According to EAM (force field), the (001) facet of intermetallic AuAg3 (Cmcm) (4.7-Å-thick slab) has an E_surf of 0.92 J/m2.

At the r2SCAN+D3(BJ)-ATM level, the (11-20) facet of Ca1 O6 Sn1 Te1 (P312) (5.3-Å-thick slab) shows an electron affinity of 5.02 eV.